Simulation summary

When neutral antisite In on the Au sublattice (InAu) in AuCu₂In [I4̄m2] (36 atoms per supercell) is calculated with r²SCAN, the mean radial shift ⟨Δr⟩ of the defect's first neighbours (negative if inward) is 0.033 Å and the maximum host-atom displacement Δr_max is 0.103 Å.
We ran optB86b-vdW on the (100) surface of NbAsO5 [P4/n] (16.5 Å film) (remark: doubtful: it includes the strain energy of another functional's geometry) and found that its surface energy per unit area is 1.22 J/m^2.
We ran HSEsol on a (112̄0)-oriented film of La₂PtPd (≈8-Å-thick layer, film plane {110} in the underlying cubic frame, outermost La exchanged for Gd) and found that its computed energy band gap is 0.00 eV.
We ran r²SCAN on MgIr₂O₆ [P4₂/mnm] and found that its near-Fermi-level density of states (DOS, window half-width ≈ 0.4 eV) is 0.481 states/eV per atom.